When a free-standing (111) film of 6 cation layers cut from monoclinic (P21/c) HfO2 (bare, doped with 2 N for O and 1 O vacancy per 49 Å² cell, dopants in the middle layers) is calculated with r2SCAN+rVV10 (remark: not checked against measurements; the k-mesh can miss a band edge), the ionisation energy (mean of both faces) is 7.07 eV, the electron affinity (mean of both faces) is 3.40 eV and the computed band gap (counting any surface states) is 3.7 eV.

We ran PBEsol on HSE06 geometries on the complex formed by a vacancy on the P sublattice and a H interstitial defect (V(P)–H(i)) in zinc blende GaP (charge -1, spin 1/2, about Cs symmetry, nucleus: P with 4 Ga at 2.35 to 2.40 Å, 2.4 Å from the atom with the most spin) (remark: the isotropic part lacks core polarization; in a test radical the isotropic part was over 25% off the all-electron value) and found that its isotropic ³¹P hyperfine coupling a is 182 MHz and its axial ³¹P hyperfine coupling b (A∥ = a + 2b) is 17.6 MHz.